Computed values

amorphous indium gallium oxide with an atomic In:Ga ratio of 1:5, O atom (bonded to 3 In and 1 Ga; 3.08 Å from the defect) at interstitial H (charge -1; as H on metal; nearest metals Ga at 1.6 Å, Ga at 1.9 Å, Ga at 2.6 Å, Ga at 2.9 Å and Ga at 3.0 Å) by r2SCAN meta-GGA (remark: not checked against measurements; a learned potential made the glass; usually not the lowest form at this charge; without the cell's charged background, about 0.2 eV higher per unit of positive charge; with the core hole its sign may differ) -> O 1s XPS binding energy shift (initial-state approximation) referenced to the mean of all O sites in the defect-free film 0.66 eV, initial-state O 1s core-level binding energy shift relative to the same atom in the defect-free structure -0.28 eV
amorphous InGaZnO_x (In/Ga/Zn molar ratio 1/3/6), O atom (bonded to 1 Ga and 2 Zn; 3.22 Å from the defect) at an O vacancy holding one H (charge +1; as H on metal; the missing O was bonded to 1 Ga and 3 Zn; nearest metals Zn at 1.8 Å, Zn at 1.8 Å, Zn at 2.7 Å, Zn at 2.9 Å and Ga at 2.9 Å) by r2SCAN meta-GGA (remark: not checked against measurements; a learned potential made the glass; includes a lasting rearrangement of the glass; without the cell's charged background, about 0.2 eV higher per unit of positive charge; with the core hole its sign may differ) -> O 1s XPS binding energy shift (initial-state approximation) referenced to the mean of all O sites in the defect-free film -0.37 eV, initial-state O 1s core-level binding energy shift relative to the same atom in the defect-free structure -0.14 eV
amorphous indium zinc oxide with an atomic In:Zn ratio of 1:2, O atom (bonded to 1 In and 2 Zn; 2.95 Å from the defect) at an O vacancy holding two H (charge +2; as one H on metal and a hydroxyl; the missing O was bonded to 2 In and 2 Zn; nearest metals Zn at 1.9 Å, In at 2.4 Å, Zn at 2.7 Å, In at 2.7 Å and Zn at 3.1 Å) by r2SCAN meta-GGA (remark: not checked against measurements; a learned potential made the glass; without the cell's charged background, about 0.2 eV higher per unit of positive charge; with the core hole its sign may differ) -> O 1s XPS binding energy shift (initial-state approximation) referenced to the mean of all O sites in the defect-free film -0.10 eV, initial-state O 1s core-level binding energy shift relative to the same atom in the defect-free structure -0.08 eV
amorphous indium zinc oxide with an atomic In:Zn ratio of 2:1, O atom (bonded to 2 In and 1 Zn; 3.34 Å from the defect) at an O vacancy holding one H (charge -1; as H on metal; the missing O was bonded to 4 In; nearest metals In at 1.7 Å, In at 2.4 Å, In at 2.5 Å, In at 2.5 Å and Zn at 2.8 Å) by r2SCAN meta-GGA (remark: not checked against measurements; a learned potential made the glass; it may ionize in a larger cell; metals trap two of the electrons, and in HSE06 such forms are almost never as stable as charge +1; includes a lasting rearrangement of the glass; without the cell's charged background, about 0.2 eV higher per unit of positive charge; with the core hole its sign may differ) -> O 1s XPS binding energy shift (initial-state approximation) referenced to the mean of all O sites in the defect-free film -0.52 eV, initial-state O 1s core-level binding energy shift relative to the same atom in the defect-free structure -0.34 eV
amorphous gallium zinc oxide with an atomic Ga:Zn ratio of 1:2, O atom (bonded to 1 Ga and 2 Zn; to 1 Ga and 3 Zn without the defect; 2.14 Å from the defect) at an O vacancy (charge +2; the missing O was bonded to 3 Zn; nearest metals Zn at 1.8 Å, Zn at 1.9 Å, Ga at 3.0 Å, Ga at 3.1 Å and Ga at 3.2 Å) by r2SCAN meta-GGA (remark: not checked against measurements; a learned potential made the glass; includes a lasting rearrangement of the glass; without the cell's charged background, about 0.2 eV higher per unit of positive charge; with the core hole its sign may differ) -> O 1s XPS binding energy shift (initial-state approximation) referenced to the mean of all O sites in the defect-free film -0.06 eV, initial-state O 1s core-level binding energy shift relative to the same atom in the defect-free structure 0.39 eV
amorphous In-Ga-Zn oxide (In:Ga:Zn = 2:3:1), O atom (bonded to 1 In and 2 Ga; 2.70 Å from the defect) at an O vacancy holding one H (charge +1; as H on metal; the missing O was bonded to 2 In and 2 Ga; nearest metals Ga at 1.9 Å, Ga at 2.4 Å, In at 2.4 Å, In at 2.8 Å and In at 3.4 Å) by r2SCAN meta-GGA (remark: not checked against measurements; a learned potential made the glass; without the cell's charged background, about 0.2 eV higher per unit of positive charge; with the core hole its sign may differ) -> O 1s XPS binding energy shift (initial-state approximation) referenced to the mean of all O sites in the defect-free film 0.06 eV, initial-state O 1s core-level binding energy shift relative to the same atom in the defect-free structure 0.16 eV
a-InGaZnO4 model prepared by cooling at 3 K/ps, O atom (bonded to 1 In, 2 Ga and 1 Zn; 3.32 Å from the defect) at interstitial H (charge +1; as a hydroxyl; nearest metals Ga at 2.5 Å, In at 2.7 Å, Ga at 2.9 Å, In at 3.1 Å and Zn at 3.1 Å) by r2SCAN meta-GGA (remark: not checked against measurements; a learned potential made the glass; without the cell's charged background, about 0.2 eV higher per unit of positive charge; with the core hole its sign may differ) -> O 1s XPS binding energy shift (initial-state approximation) referenced to the mean of all O sites in the defect-free film 0.31 eV, initial-state O 1s core-level binding energy shift relative to the same atom in the defect-free structure 0.38 eV
amorphous Ga-Zn oxide (Ga:Zn = 1:1), O atom (bonded to 2 Ga and 2 Zn; 2.70 Å from the defect) at an O vacancy holding one H (charge -1; as H on metal; the missing O was bonded to 2 Ga and 1 Zn; nearest metals Ga at 1.2 Å, Ga at 1.8 Å, Zn at 2.1 Å, Ga at 3.4 Å and Ga at 3.7 Å) by r2SCAN meta-GGA (remark: not checked against measurements; a learned potential made the glass; metals trap two of the electrons; without the cell's charged background, about 0.2 eV higher per unit of positive charge; with the core hole its sign may differ) -> O 1s XPS binding energy shift (initial-state approximation) referenced to the mean of all O sites in the defect-free film 0.27 eV, initial-state O 1s core-level binding energy shift relative to the same atom in the defect-free structure 0.23 eV